First-principles data

According to r2SCAN+SOC, D023 Pd3In (at the r2SCAN equilibrium geometry) has a ballistic-limit conductance per cross-sectional area, current crossing the (001) plane of 0.218 ×10¹⁵ S/m², a ballistic-limit conductance per cross-sectional area, current crossing the (100) plane of 0.252 ×10¹⁵ S/m², a ballistic-limit conductance per cross-sectional area, current crossing the (110) plane of 0.245 ×10¹⁵ S/m², a ballistic-limit conductance per cross-sectional area, current crossing the (101) plane of 0.248 ×10¹⁵ S/m² and a ballistic-limit conductance per cross-sectional area, current crossing the (111) plane of 0.247 ×10¹⁵ S/m². At the transition-state theory on r2SCAN-D4//PBE0-D3(BJ) level, the gas-phase reaction W(NtBu)2H(NMe2) → W(NtBu)2 + HNMe2 (remark: not checked against measurements; the saddle lies below the separated products) shows a common logarithm of the unimolecular rate coefficient in the high-pressure limit (s⁻¹), 200 °C of -19.0, a common logarithm of the unimolecular rate coefficient in the high-pressure limit (s⁻¹), 300 °C of -12.4 and a common logarithm of the unimolecular rate coefficient in the high-pressure limit (s⁻¹), 400 °C of -7.8. At the r2SCAN+rVV10 level, a bilayer of GaSe-type In2SSe (Se-In-In-S from the bottom) on InSe midway between AbbA BccB and AbbA CaaC stacking (stacking listed bottom to top, anions in uppercase, layers strained to a common in-plane lattice constant) (remark: not checked against measurements) shows an E − E(AbbA BccB) of 17.53 meV per unit cell, a distance from the top atomic plane of the lower layer to the bottom atomic plane of the upper layer of 3.272 angstrom and a dipole potential step (upper vacuum relative to lower vacuum) of -174.8 mV. At the r2SCAN+rVV10 level, anatase TiO2 with 2 Sc for Ti and 1 O vacancy in 16 formula units (lowest arrangement found, stress-free, space group Pm, the ideal anatase cell's axes a ≤ b) (remark: not checked against measurements; includes local shifts around the defects) shows an average Ti polar off-centering along a of 0.000 angstrom, an avg. Ti polar shift ∥ b of 0.004 angstrom, a site-averaged Ti polar displacement δc of 0.002 angstrom and a formal-charge ionic polarization of 0.5 μC/cm².